Calculated properties

| compound | system | method | remark | electronic energy of the singlet relative to the triplet [eV] |
|---|---|---|---|---|
| gaseous IrMe2⁺ | triplet, cation of: dimethyliridium | PBE0-D3(BJ)//ωB97X-D3(BJ) | the singlet is spin-contaminated, so the true gap is probably about twice this | 0.25 |
| gaseous ZrH⁺ | triplet, cation of: zirconium monohydride | ωB97M-V//ωB97X-D3(BJ) | the singlet is spin-contaminated, so the true gap is probably about twice this | 0.22 |
| gaseous NbO(NH2) | name: amidooxoniobium | r²SCAN-D4//ωB97X-D3(BJ) | the singlet is spin-contaminated, so the true gap is probably about twice this | 0.18 |
| gaseous Ru(dmae)2 | name: bis(2-dimethylaminoethoxo)ruthenium | ωB97M-V//ωB97X-D3(BJ) | the singlet is spin-contaminated, so the true gap may differ much; a ground state's spin is unsure | 0.09 |